Computed values

With HSE06, we obtain for yttrium chloride (space group C2/m, #12) a calculated electronic band gap of a single layer of 6.46 eV. With DD-RSH-CAM, we obtain for a Na atom occupying a Mg lattice site (Na_Mg) in magnesium oxide (space group Fm-3m, #225) (remark: further charges may be stable) an emission bandwidth at 300 K for electron capture by a center of charge 0 of 0.82 eV. In the lab, WN (phase not stated) shows a work function of 5 eV (capacitor top electrode material). Calculations on the (10-11) surface of delta-WN (space group P-6m2) (ending in W over N) with r²SCAN yield a work function Φ of 4.2 eV. Calculations on a (11-20)-oriented MgInGaF6 surface (space group P312, #149) (top layer F, then F and F) with r²SCAN yield an average surface stress (fxx + fyy)/2 (positive in tension) of 0.2 N/m.